crystal & space group & functional & valence spin splitting [meV] & valence spin splitting coefficient α [eV Å] & conduction spin splitting [meV] & conduction spin splitting coefficient α [eV Å] \\
\hline
SnBiAgTe$_3$ & P2$_1$/m, No. 11 & r2SCAN + SOC & 0.00 & 0.00 & 0.00 & 0.00 \\
NaGeS$_2$ & P2/m, No. 10 & r2SCAN + SOC & 0.00 & 0.00 & 0.00 & 0.00 \\